Computed values

r2SCAN+rVV10//rev-vdW-DF2 gives tmeda adsorbed on Ni/Si-terminated NiSi(010) (axes b < a < c) (tmeda: tetramethylethylenediamine) (remark: the same calculation in rev-vdW-DF2 missed its lab check on binding energies) a ΔG_ads (harmonic approximation, 200 °C, 10 Pa) of -0.32 eV, a ΔG_ads (harmonic approximation, 300 °C, 10 Pa) of -0.01 eV and a ΔG_ads (harmonic approximation, 400 °C, 10 Pa) of 0.29 eV. HSE06 hybrid DFT gives B on Si's site next to N on Si's site in diamond cubic Si (space group Fd-3m) (charge -1, spin 1/2, about C3v symmetry, nucleus: Si with 4 Si at 2.36 to 2.39 Å, 8.16 Å from the atom with the most spin, mean of 6 alike) (remark: sensitive to the k-mesh) a ∫(ρ↑ − ρ↓) dV over the atom's Voronoi cell of 0.002 electrons and a net s-electron spin within the atom's projector augmented-wave sphere of 0.001 electrons. DD-r2SCAN predicts that the B-vacancy pair (B(Mg)–V(Mg)) in B1 MgO (energetically preferred configuration in each charge state) (remark: not checked against measurements) has an ε(+/0) − Ev of 1.22 eV, a dε(+1/0)/dP, referenced to the VBM of -21 meV/GPa and a pressure coefficient of EC − ε(+1/0) of 86 meV/GPa. r2SCAN ΔSCF predicts that a Zn atom (with a share of the trapped electrons; neighbours O at 1.96, 1.98 and 2.12 Å; nearest metal In at 2.58 Å; 1.74 Å from the defect) at an O vacancy (charge 0; the missing O was bonded to 1 In, 1 Ga and 1 Zn; nearest metals In at 1.5 Å, Zn at 1.7 Å, Ga at 2.7 Å, Zn at 2.9 Å and Zn at 3.5 Å) in amorphous InGaZnO4 with a low mass density of 4.75 g cm⁻³ (remark: not checked against measurements; a learned potential made the glass; includes a lasting rearrangement of the glass) has a ΔEB(Zn 2p) with respect to the pristine-film Zn average of -0.74 eV. rev-vdW-DF2//r2SCAN+rVV10 gives the reaction N-H* + MoOF4 → N-MoOF3* + HF on amorphous Si3N4 surface with 4.3 NH2 nm⁻² and 4.3 NH nm⁻² (1.16 nm² supercell) (remark: r2SCAN+rVV10 missed its lab check on barriers; its edge-sharing tetrahedra may be unusually reactive; one patch of a glass that a learned potential made; the slab has a lower form) a transition-state energy referenced to the reactants at infinite separation of -0.59 eV. r2SCAN+rVV10 predicts that ZrO2 (polar orthorhombic, Pca2_1) with Ge on 6.25% of cation sites, dopants filling adjacent cation planes in turn, the planes perpendicular to the orthorhombic c axis of the polar phase (unstrained Zr30Ge2O64 supercell) has a mass density ρ of 5.982 g/cm3 and an effective frequency of the polar phonons of 277 cm-1. HSE06 on r2SCAN geometries gives an O atom (bonded to 2 Ga and 1 Zn; 3.97 Å from the defect) at interstitial H (charge +1; as a hydroxyl; nearest metals Ga at 2.4 Å, Ga at 2.5 Å, Ga at 2.8 Å, Ga at 2.8 Å and In at 3.2 Å) in amorphous In-Ga-Zn oxide (In:Ga:Zn = 2:3:1) (remark: such values missed their lab check; a learned potential made the glass) a ¹⁷O NMR quadrupolar coupling parameter C_Q of 4.02 MHz. r2SCAN meta-GGA predicts that the 12 Ga atoms in amorphous multicomponent oxide with In, Ga and Zn cations in a mole ratio of 3:1:2 (non-defective cell, melt-quench realization 3) (remark: not checked against measurements; a learned potential made the glass) has an average initial-state Ga 1s binding energy shift of the 10 atoms coordinated by 4 O, relative to the average over all Ga atoms of 0.03 eV. RPBE//rev-vdW-DF2 predicts that the surface reaction HBr(ads) → Br(ads) + H(ads) on Mo(111) (remark: the saddle is mainly another motion than the bond's breaking) has an energy barrier for the surface reaction from the adsorbed initial state of 0.02 eV and an apparent activation barrier, referenced to the gas-phase reactant of -0.04 eV. HSE06 on r2SCAN geometries gives a Zn atom (neighbours O at 2.00, 2.02, 2.02, 2.08 and 2.25 Å; nearest metal Zn at 2.97 Å; 2.31 Å from the defect) at interstitial H (charge 0; as H on metal; nearest metals Zn at 1.7 Å, Zn at 2.3 Å, Ga at 2.9 Å, Ga at 3.2 Å and Ga at 3.3 Å) in amorphous multicomponent oxide with In, Ga and Zn cations in a mole ratio of 3:2:1 (remark: a learned potential made the glass; the structure isn't a minimum in HSE06; this form is never the stable one in HSE06) a s-channel spin population in the atom's projector augmented-wave sphere of -0.002 electrons, a p-orbital spin population in the atom's PAW sphere of -0.002 electrons and a nd↑ − nd↓ in the atom's PAW sphere of 0.009 electrons. PBEsol on rescaled r2SCAN geometries gives a free-standing 1.9 nm thick (110) film of RuAl (space group Pm-3m) (9-atomic-layer slab, ordered O adsorption on the top side at a coverage of 7.9 × 10¹⁴ atoms/cm²) (remark: functionals differ widely on its moments) a DOS at EF per conductor atom of 0.849 states/(eV atom). RPBE//r2SCAN+rVV10 gives NH3 adsorbed on a full inhibitor layer of (dimethylamino)trimethylsilane (bound by SiMe3(NMe2) → SiC5H14N* + ½ H2; 1.9 per nm²) on pristine Ru(0001) (1.57 nm² supercell) (remark: r2SCAN+rVV10 missed its lab check on layers' densities and losses) a non-dissociative adsorption energy (negative if bound) of 0.06 eV. rev-vdW-DF2//r2SCAN+rVV10 predicts that EtOH adsorbed on amorphous SiO2 with 4.1 OH per nm² (adsorbed as the whole molecule, 0.69 per square nanometre) (remark: the same calculation in r2SCAN+rVV10 missed its lab check; one small patch, and a learned potential made the glass; the surface is metastable, as it has a lower form) has an E_ads (negative for stable adsorption) of -0.97 eV. r2SCAN meta-GGA gives an additional potassium atom in the amorphous TiSi2O6 matrix (net charge +1, mean of per-cell minimum-energy sites) (remark: a learned potential made the glass) a Bader charge on the K atom of 0.92 e and a total spin moment of the cell of 0 μB. optB88-vdW//rev-vdW-DF2 predicts that MoNCl3 on Mo/N-terminated β-Mo2N(001) (remark: the same calculation in rev-vdW-DF2 missed its lab check) has an energy of formation from Mo(s), HCl(g), NH3(g) and H2(g) of -5.41 eV. ωB97M-V//r2SCAN+rVV10 predicts that the reaction O-H* + Hf(OtBu)4 → O-Hf(OtBu)3* + tBuOH (Hf(OtBu)4 = tetrakis(tert-butoxo)hafnium) at a full inhibitor layer of butylphosphonic acid (bound by BuPO3H2 + OH* → PC4H10O3* + H2O; 3.3 per nm²), less one molecule per cell, on amorphous HfO2 with 6.7 OH per nm² (1.19 nm² cell) (remark: not checked against measurements; a surface atom is drawn up, over an unknown barrier; one patch of a glass that a learned potential made; the separated products may be too high) has a ΔEr for non-interacting reactants going to non-interacting products of -0.05 eV.